Simulation summary

crystal  space group  system  theory  remark  result
Hf4Se (hafnium selenide)  I-42d, tetragonal  (1 0 0) face, film 16.5 angstroms in thickness  BEEF-vdW  -  density of states within about 0.2 eV of the Fermi level 0.682 states/eV per atom
intermetallic Sc4CoCu3(1 1 0) slab  P4/mmm, tetragonal  film 6.7 angstroms in thickness  hybrid DFT (HSE06)  -  density of states within about 0.2 eV of the Fermi level 0.572 states/eV per atom; spin polarisation near the Fermi level 0.78 %; largest spin moment on one atom 1.627 μB
intermetallic Sc2IrAg(1 1 0) slab  Fm-3m, cubic  film 6.9 angstroms in thickness  DFT (r2SCAN)  -  density of states within about 0.2 eV of the Fermi level 0.798 states/eV per atom
eta-AuSn4(1 0 0) slab  Ccce, orthorhombic  film 13.1 angstroms in thickness  MVS  doubtful: the k-mesh, or the interpolation on it, may be too coarse  density of states within about 0.2 eV of the Fermi level 0.463 states/eV per atom
intermetallic TiAgIn  C2/m, monoclinic  -  BEEF-vdW  -  density of states within about 0.2 eV of the Fermi level 0.720 states/eV per atom; spin polarisation near the Fermi level -27.24 %; largest spin moment on one atom 0.512 μB
intermetallic Rh5Zn(1 0 1) slab  P4/mmm, tetragonal  film 7.8 angstroms in thickness  hybrid DFT (HSE06)  -  density of states within about 0.2 eV of the Fermi level 0.793 states/eV per atom
V5Al3  I4/mmm  (100) surface, 5.5 Å film  hybrid DFT (HSE06)  -  density of states within about 0.2 eV of the Fermi level 0.624 states/eV per atom
HfNbSnS6  P312  -  rev-vdW-DF2  -  density of states within about 0.2 eV of the Fermi level 0.257 states/eV per atom